formula	case	theory	remark	result
V_O+S near the SiO2/4H-SiC polar-face interfaces	depth 0.9 Å from interface 1 into amorphous SiO2, 4H-SiC Si face (0001)	hybrid DFT (HSE06)	one site in one model; its rebonding leaves an atom further out short of a bond; not checked against measurements	dissociation energy for release of a free S atom, defect charge q = +2 in both initial and final states 2.15 eV
S-decorated V_O near the interface between Al2O3 and GaN(0001)	a-Al2O3/GaN(0001) Ga-face, interface 1, 0.8 Å into the a-Al2O3	hybrid DFT (HSE06)	one site in one model; not checked against measurements	dissociation energy for release of a free S atom, defect charge q = +1 in both initial and final states 2.76 eV; dissociation energy for release of a free S atom, defect charge q = 0 in both initial and final states 4.49 eV; energy cost of removing the bound S as a free atom with E_F at the conduction band edge of GaN 4.49 eV